DFT results

MgVO3 in Cmcm, P substituting for Mg, 1 in 6
functional: r2SCAN0
theoretical widest band gap in the vicinity of the Fermi level: 4.590 eV
theoretical HOMO-LUMO energy gap ΔE_HL: 4.590 eV
M_tot per cell: 7 μ_B
max. atomic spin moment m_s: 1.633 μ_B

KLiRhF6 in P312, neutral H interstitial defect, 27-atom cell
functional: r2SCAN
theoretical widest band gap in the vicinity of the Fermi level: 2.119 eV
theoretical HOMO-LUMO energy gap ΔE_HL: 0.000 eV

KCa2O6I in R3, neutral Ca vacancy defect (site 1 of 2), 40-atom cell
functional: LAK
theoretical widest band gap in the vicinity of the Fermi level: 2.954 eV
theoretical HOMO-LUMO energy gap ΔE_HL: 0.044 eV

CuBC4N4 (copper(I) tetracyanoborate) in P-43m, Sb substituting for C, 1 in 16
functional: HSE06
remark: doubtful: a hybrid seldom loses a moment, so this one has probably kept a false state from its start
theoretical widest band gap in the vicinity of the Fermi level: 1.706 eV
theoretical HOMO-LUMO energy gap ΔE_HL: 0.000 eV
M_tot per cell: 0.000 μ_B
max. atomic spin moment m_s: 0.001 μ_B